Simulation summary

| Formula | Symmetry | Case | Functional | Result |
|---|---|---|---|---|
| AlAgNa | Cmcm | - | r2SCAN, from the Fermi surface | mean intraband plasma frequency 5.64 eV |
| SnRhLu | P-62m | - | r2SCAN+rVV10 | ωp (maximum over directions) 4.35 eV; plasma frequency anisotropy (ωp,max − ωp,min) 1.12 eV |
| AcNaO2 | I41/amd | - | HSE06 | ΔEf -2.63 eV atom⁻¹ |
| WNb2O8 | Cm | nonmagnetic calculation | r2SCAN | theoretical minimum direct band gap 1.83 eV |
| Mg(IO3)2 (magnesium iodate) | P3 | - | r2SCAN+rVV10 | ΔEf -1.02 eV atom⁻¹ |
| ordered PtGe0.5Si0.5Se | R3 | - | r2SCAN+rVV10 | V/N 18.0 A^3/atom |
| ReScB2 | Pnma | - | r2SCAN | √⟨v_F²⟩ 2.74 10⁵ m/s |
| Sr(HF2)F | P4/nmm | - | r2SCAN | ΔEf -3.22 eV atom⁻¹ |